crystal & space group & system & functional & remark & result \\
\hline
β-Si$_3$N$_4$ & - & Ge$_{Si}$–C$_{Si}$ complex, charge -1, spin 1/2, about C1 symmetry, nucleus: N with 2 Si at 1.63 Å, 2.45 Å from the atom with the most spin & r2SCAN on HSE06 geometries & - & ¹⁴N quadrupole coupling constant e²qQ/h 0.82 MHz; net spin within the atom's Voronoi cell 0.032 electrons \\
gaseous P(NEt2)2(OH) & - & name: bis(diethylamino)(hydroxy)phosphine & binary-encounter-Bethe (BEB) theory on Hartree-Fock orbitals with an ωB97M-V threshold & not checked against measurements & electron-impact ionisation rate coefficient for Maxwellian electrons at kT = 2 eV 9.7e-16 m³/s; electron-impact ionisation rate coefficient for Maxwellian electrons at kT = 3 eV 6.3e-15 m³/s; electron-impact ionisation rate coefficient for Maxwellian electrons at kT = 5 eV 3.8e-14 m³/s; electron-impact ionisation rate coefficient for Maxwellian electrons at kT = 10 eV 2e-13 m³/s \\
gaseous W(NH2)2 & - & name: diamidotungsten & binary-encounter-Bethe (BEB) theory on G0W0 levels//ωB97X-D3(BJ) & not checked against measurements; a ground state's spin is unsure & electron-impact total ionization cross section (TICS) at 50 eV 12.7 Å²; electron-impact total ionization cross section (TICS) at 70 eV 13.1 Å²; electron-impact total ionization cross section (TICS) at 100 eV 12.5 Å²; electron-impact total ionization cross section (TICS) at 200 eV 9.74 Å²; electron-impact total ionization cross section (TICS) at 500 eV 5.67 Å²; electron-impact total ionization cross section (TICS) at 1000 eV 3.42 Å² \\
amorphous indium gallium zinc oxide with an atomic ratio of In:Ga:Zn = 2:1:3 & - & O atom (bonded to 1 In, 1 Ga and 2 Zn; 2.76 Å from the defect) at an O vacancy (charge 0; the missing O was bonded to 2 In and 1 Zn; nearest metals Zn at 1.3 Å, In at 2.1 Å, In at 2.2 Å, Ga at 2.9 Å and Ga at 3.0 Å) & HSE06 on r2SCAN geometries & such values missed their lab check; a learned potential made the glass; the sign means little, as η is near 1 & C_Q(¹⁷O) 4.45 MHz \\
gaseous Se(NMe2)(OH) & - & name: (dimethylamido)(hydroxo)selenium & binary-encounter-Bethe (BEB) theory on G0W0 levels//ωB97X-D3(BJ) & not checked against measurements & electron-impact total ionization cross section (TICS) at 70 eV 14.7 Å²; electron-impact total ionization cross section (TICS) at 100 eV 14.2 Å²; electron-impact total ionization cross section (TICS) at 200 eV 11.3 Å²; electron-impact total ionization cross section (TICS) at 500 eV 6.62 Å²; electron-impact total ionization cross section (TICS) at 1000 eV 4.01 Å² \\
InGaZnO$_4$ (amorphous, 6.9 surface OH per nm²) & - & O atom (in C8H19N2OW; bonded to H and W; accepting an H bond from O) of the adsorbed product of the step O-W(NtBu)2(NMe2)* + H2O → O-W(NtBu)2(OH)* + HNMe2 (earlier: W(NtBu)2(NMe2)2 binds at O-H and loses NMe2 as HNMe2), coverage = 0.86/nm2 & PBEsol ΔSCF on r2SCAN+rVV10 geometries & its lab check passed, but had no case like this; one small patch, and a learned potential made the glass; the surface is metastable, as it has a lower form; the product may have lower forms & O 1s binding energy (referenced to the vacuum level of the adsorbate-free surface, calibrated to one measured line) 536.55 eV; binding energy offset of the oxygen 1s photoemission peak from the substrate's own peak 1.91 eV \\
interstitial Ga atom in the vicinity of the a-Al$_2$O$_3$/a-InGa$_3$Zn$_2$O$_8$ interface & - & 6.7 Å into the amorphous InGa3Zn2O8 from interface 1, bonded to 5 O at charge +3 & HSE06 hybrid DFT & one site in one model; the defect moves or rebonds away from this site & net spin moment, q = +3 0.00 μ_B; Ga–O bond length, the shortest bond of the Ga atom, in charge state +3 1.874 Å; IAO charge of the Ga atom, charge state +3 1.04 e \\
aqueous Si(OH)$_2$F-GeH$_3$ + HF reaction (Si–Ge cleavage, SiGe cluster model) & - & associative pathway, 3 additional explicit waters, etchant concentration 1 mol/L & ωB97M-V/SMD//B3LYP-D4 & this method missed its lab check; in ωB97M-V/SMD it lies below a neighboring minimum, so is no barrier from that side & ΔG‡ of TS3 (step with 2 H transfers) with respect to the separated reactants at 25 °C 44.9 kJ mol⁻¹ \\
amorphous gallium-zinc oxide (2:1 Ga:Zn) & - & Ga atom (bonded to 4 O and 1 H; to 4 O without the defect; 1.81 Å from the defect) at an O vacancy holding one H (charge +1; as H on metal; the missing O was bonded to 3 Ga; nearest metals Ga at 1.8 Å, Ga at 1.9 Å, Ga at 2.8 Å, Ga at 3.5 Å and Ga at 3.7 Å) & r2SCAN meta-GGA & such values missed their lab check; a learned potential made the glass; includes a lasting rearrangement of the glass & C_Q (e²qQ/h) of ⁷¹Ga -28.1 MHz; η$_Q$ 0.50 \\
(NH$_2$ + H)/AlN(10-10) (one Al-NH$_2$ bond per top Al, one N-H bond per top N) & - & C atom (bonded to 3 H and Al; C-Al 1.97 Å) of intact adsorbed AlMe2Cl, coverage = 1.08/nm2 & r2SCAN+rVV10 & - & minimum bond distance r$_{min}$(C–H) 1.09 Å; longest C-H bond distance 1.10 Å; vertical distance above the highest heavy atom of the adsorbate-free surface 1.7 Å \\
amorphous indium-zinc oxide (5:1 In:Zn) & - & O atom (bonded to 4 In; 3.62 Å from the defect) at interstitial H (charge -1; as a hydroxyl; nearest metals Zn at 2.6 Å, In at 2.6 Å, In at 2.7 Å, In at 2.8 Å and In at 2.8 Å) & LAK on r2SCAN geometries & such values missed their lab check; a learned potential made the glass; it may ionize in a larger cell; metals trap two of the electrons, and in HSE06 such forms are almost never as stable as charge +1; includes a lasting rearrangement of the glass & C_Q(¹⁷O) 1.92 MHz \\
OH⁻-induced splitting of TaO(OH)$_2$-OTaO(OH)$_2$ (Ta$_2$O$_5$ model cluster) at its Ta–O bond under aqueous conditions & - & microsolvated by 4 additional H2O, c(etchant) = 1 mol/L, bond hydrolysis & ωB97M-V/SMD//B3LYP-D4 & this method missed its lab check; the change with temperature is unreliable; the metal has fewer neighbors than in many solids, so may react far more easily than its film; the metal may hold too few waters; ωB97M-V's barriers on metals are below measured ones; forms with a further bridge, which can be much lower, were left out & Δ‡G at 80 °C (greatest increase from the reactants or any preceding local minimum) 58.1 kJ mol⁻¹; log10 of the pseudo-first-order Eyring rate constant per bond in s⁻¹ at 80 °C and 1 mol/L etchant 4.3 \\
amorphous Al2O3 with 7.2 OH per nm² & - & C atom (bonded to N and 3 C; C-N 1.44 Å, C-C 1.53 to 1.54 Å) of intact adsorbed Mo(NtBu)2(NMe2)2, coverage 0.45 per nm² & r2SCAN on r2SCAN+rVV10 geometries & one small patch, and a learned potential made the glass; the surface is metastable, as it has a lower form; at best metastable, as a reacted form is lower; a bond of the surface opens & ground-state QTAIM charge of C 0.46 e; Bader charge on C in the core-hole state, including the charge of the hole -0.66 e; adsorbate Bader electron gain in the core-hole state (overstates charge transfer) 0.08 \\
amorphous gallium-zinc oxide (1:1 Ga:Zn) & - & Zn atom (bonded to 5 O; 2.71 Å from the defect) at interstitial H (charge -1; as H on metal; nearest metals Ga at 1.6 Å, Ga at 2.5 Å, Zn at 2.7 Å, Ga at 2.8 Å and Zn at 3.0 Å) & r2SCAN meta-GGA & such values missed their lab check; a learned potential made the glass; usually not the lowest form at this charge; includes a lasting rearrangement of the glass & C_Q(⁶⁷Zn) 25.6 MHz; η$_Q$ 0.21 \\
aqueous Si–Ge oxidation reaction between H$_2$O$_2$ and the SiF$_3$–Ge(SiH$_3$)$_3$ molecular cluster model of SiGe & - & 3 more waters included explicitly, 1 mol dm⁻³ etchant, oxidation proceeds stepwise & r2SCAN-D4/SMD//B3LYP-D4 & this method missed its lab check; ωB97M-V's barriers for Ge and SiGe are far above those from measured etch rates & Δ‡G at 25 °C (greatest increase from the reactants or any preceding local minimum) 28.1 kJ mol⁻¹; log10 of the pseudo-first-order Eyring rate constant per bond in s⁻¹ at 25 °C and 1 mol/L etchant 7.9 \\
amorphous Ga$_2$O$_3$ & - & Ga atom (bonded to 4 O; 4.00 Å from the defect) at interstitial H (charge +1; as a hydroxyl; nearest metals Ga at 2.3 Å, Ga at 2.3 Å, Ga at 2.5 Å, Ga at 2.5 Å and Ga at 3.1 Å) & LAK on r2SCAN geometries & such values missed their lab check; a learned potential made the glass; the sign means little, as η is near 1 & C_Q (e²qQ/h) of ⁷¹Ga -13.8 MHz \\
HCHO* → HCO* + H* on the N-terminated ε-TaN(10-11) surface & - & - & harmonic transition-state theory on RPBE//rev-vdW-DF2 & - & log10(k$_1$/s⁻¹), forward step, T = 200 °C 6.4; log10(k$_1$/s⁻¹), forward step, T = 300 °C 7.5; log10(k$_1$/s⁻¹), forward step, T = 400 °C 8.3; log₁₀(k_−1/s⁻¹), reverse step, per site with θ = 1 for each reacting adsorbate, T = 300 °C 1.6; log10 of the fraction of gas-phase collisions with the surface that lead to reaction at 300 °C 0.0 \\
zincblende GaP & F-43m & O$_{P}$–N$_{P}$ complex, charge 0, spin 1/2, about Cs symmetry, nucleus: P with 4 Ga at 2.35 to 2.38 Å, 5.51 Å from the atom with the most spin & PBEsol on HSE06 geometries & - & net spin within the atom's Voronoi cell 0.015 electrons \\
an extra Mo atom in amorphous GeS2 & - & charge +1, Fermi level at mid-gap, mean over cells' lowest sites & HSE06 on r2SCAN geometries & not checked against measurements; a learned potential made the glass; the guest binds to a flaw of the glass in some cells & solution energy relative to an isolated Mo atom -5.23 eV \\
amorphous In-Ga-Zn oxide (In:Ga:Zn = 2:1:2) & - & Ga atom (bonded to 5 O; to 4 O without the defect; 2.55 Å from the defect) at interstitial H (charge -1; as a hydroxyl; nearest metals Ga at 2.3 Å, Ga at 2.5 Å, Ga at 2.6 Å, Zn at 2.6 Å and In at 2.6 Å) & HSE06 on r2SCAN geometries & such values missed their lab check; a learned potential made the glass; metals trap two of the electrons, and in HSE06 such forms are almost never as stable as charge +1; includes a lasting rearrangement of the glass & C_Q (e²qQ/h) of ⁷¹Ga 19.2 MHz \\
MgO & Fm-3m & Sn$_{Mg}$ center, net spin moment: 0 μB for charge +2, 1 μB for charge +1 & HSE06 hybrid DFT & one charge is never the lowest (negative U); such values missed their lab check & relaxation energy in charge state +2, from the equilibrium geometry of charge state +1 1.66 eV; Huang–Rhys factor in charge state +2, starting from the geometry of charge state +1 20; 1D effective phonon energy ħΩ, charge +2, +2/+1 CCD 81 meV; 1D effective phonon energy ħΩ, charge +1, +2/+1 CCD 75 meV; luminescence band width at 0 K for capture of a hole by the defect with charge +1 0.84 eV \\
zinc-blende CdTe & F-43m & Bi on Te's site & DD-RSH-CAM & this method missed its lab check on levels & zero-phonon energy for electron capture at a centre of charge 0 1.18 eV; E$_{rel}$ (e⁻ capture at q = 0) 0.34 eV; average phonon energy for electron capture in charge state 0 15 meV; Huang–Rhys factor S (lower bound, electron capture, q = 0) 22.6; classical ΔE$_b$ for nonradiative electron capture at charge 0 0.52 eV; emission peak energy for radiative electron capture in charge state 0 0.84 eV \\
Cl-terminated α-cristobalite SiO$_2$(101) (4.9 Cl/nm²) & - & Cl atom (in CH3AlCl; bonded to Al) of reacted AlMe2Cl (split into CH3AlCl2 (with Cl from the slab, on Cl) and CH3 (on Si)), coverage = 0.61/nm2 & r2SCAN ΔSCF on r2SCAN+rVV10 geometries & its lab check passed, but had no case like this; other products may be lower & Cl 2p3/2 binding energy (referenced to the vacuum level of the adsorbate-free surface, calibrated to one measured line) 204.68 eV \\
c-BP & - & As$_{B}$ center, charge state +1, 1 unpaired electron & r2SCAN + T-matrix & not checked against measurements; leaves out scattering by the defect's spin or reorientation & lowest frequency of resonant phonon scattering, identified from phase shifts, sharp or broad 4.1 THz \\